Simulation summary

Within r2SCAN+rVV10, a shorted MFM capacitor with a Pca21 ZrO₂(001) ferroelectric layer and SrVO₃(001) electrodes (VO₂ termination) (film 8 cation planes thick, SrVO₃ (cubic perovskite) strained to fit the film, abrupt monodomain interfaces, cubic-fluorite reference for polarization) (remark: not checked against measurements; the electrode is strained by up to 6.3%; an electrode reconstructed; sensitive to spin) is found to have an out-of-plane electric field in the film (negative if it opposes the polarization) of 7.8 MV/cm.

Within r2SCAN, an O atom (bonded to 4 In; 2.62 Å from the defect) at an O vacancy holding one H (charge +1; as H on metal; the missing O was bonded to 4 In; nearest metals In at 2.0 Å, In at 2.3 Å, In at 2.4 Å, In at 2.5 Å and In at 3.3 Å) in amorphous In-Ga-O with In:Ga = 2:1 (remark: not checked against measurements; a learned potential made the glass; includes a lasting rearrangement of the glass; without the cell's charged background, about 0.2 eV higher per unit of positive charge; with the core hole its sign may differ) is found to have an initial-state O 1s binding-energy shift (relative to its element's mean in the defect-free film) of -0.04 eV and an initial-state O 1s binding-energy shift (relative to the same atom without the defect) of 0.23 eV.

An O atom (bonded to 3 In; 3.06 Å from the defect) at an O vacancy (charge +2; the missing O was bonded to 3 In; nearest metals In at 2.3 Å, In at 2.3 Å, In at 2.6 Å, In at 3.0 Å and In at 3.5 Å) in In₂O₃ in the amorphous state was studied in LAK on r2SCAN geometries (remark: such values missed their lab check; a learned potential made the glass; includes a lasting rearrangement of the glass), where its quadrupole coupling C_Q of ¹⁷O equals 2.94 MHz.

Within PBEsol ΔSCF on HSE06 geometries, an O atom (bonded to 1 H at 0.97 Å, 1 Ga at 1.99 Å, 1 Zn at 2.17 Å and 1 In at 2.20 Å; bonded to the added H; 3.2 Å into the amorphous InGaZnO4 from the interface) at Cu on Ga's site with added H (charge 0; spin moment 1 μB; 3.6 Å into the amorphous InGaZnO4 from the interface) in a stack of simulation model 2 of a non-crystalline SiO₂ layer over non-crystalline InGaZnO₄ (remark: atoms' shifts narrowly missed their lab check; one small model of the interface; a lower structure may be missing) is found to have an initial-state part of the O 1s shift (relative to the mean line inside the amorphous InGaZnO4 without the defect) of 0.95 eV and a final-state (screening) part of the O 1s shift (relative to the mean line inside the amorphous InGaZnO4 without the defect) of 0.65 eV.